Sc5CO5 [No. 12], (001) face | DFT-r2SCAN | surface energy γ: 1.44 J/m2
NbHfAs [No. 62], (210) face | DFT-r2SCAN | surface energy γ: 1.76 J/m2